Computed values

| crystal | case | functional | remark | log10 of the net rate per site in s⁻¹ at 150 °C, for this reaction in the absence of competing ones | log10 of the net rate per site in s⁻¹ at 250 °C, for this reaction in the absence of competing ones | log10 of the net rate per site in s⁻¹ at 350 °C, for this reaction in the absence of competing ones |
|---|---|---|---|---|---|---|
| amorphous SiO2 with 4.1 OH per nm² | reaction O-H* + Hf(MeCp)2Me(OMe) → O-Hf(MeCp)2Me* + MeOH (Hf(MeCp)2Me(OMe) = methoxo(methyl)bis(methylcyclopentadienyl)hafnium) at a full inhibitor layer of bis(dimethylamino)dimethylsilane (bound by SiMe2(NMe2)2 + H* → SiC4H12N* + C2H7N; 2.1 per nm²), less one molecule per cell,, 1.45 nm² cell, gas at 10 Pa | transition-state theory on HSE06-D3(BJ)//r²SCAN+rVV10 | not checked against measurements; one patch of a glass that a learned potential made; the reference layer relaxed to a lower form; the slab has a lower form; with estimated vibrations | -1.2 | -1.7 | -2.1 |